First-principles data

According to DFT-HSE06, cesium lithium bromide (CsLi2Br3) (No. 115) has an electron band mass of 0.36 m₀. At the DFT-HSE06 level, hafnium indium gallium carbide (Hf4InGaC2) (No. 166) shows a calculated band gap E_g of 0.00 eV. According to PET-OMat-S (machine-learned potential), Cd6ZnS2Se5 (No. 160) (-1.2% biaxial strain in the (0001) plane) has a V/N of 27.5 Å3/atom. At the DFT-PBEsol level, LaAgIn5 (P4/mmm) (-0.75% biaxial strain in the (001) plane) shows an electronic DOS in a window of about ±0.2 eV centered on the Fermi energy of 0.435 states/eV per atom, an elastic strain energy of 0.660 meV per atom and a ⟨σ_∥⟩ (tension positive) of -0.564 GPa. According to r2SCAN+D3(BJ), CI3F (No. 62) (at 3 GPa) has a cell length a of 8.129 angstrom, a unit cell dimension b of 10.08 angstrom, a unit cell dimension c of 6.542 angstrom, a volumetric mass density of 5.101 g/cc, a mean NN distance of 1.834 angstrom and a shortest C–neighbor distance in the first coordination shell of 1.356 angstrom. According to DFT-HSE06, lithium zirconium cobalt silicide (LiZrCoSi) (No. 216) has an electron band mass of 1.20 m₀. At the DFT-PBEsol level, tantalum niobium carbide (TaNbC2) (No. 12) shows a heat of formation of -0.45 eV/atom. At the MACE-MPA-0 (machine-learned potential) level, SrYMg4Co2 (Amm2) shows a bulk elastic modulus of 43 GPa.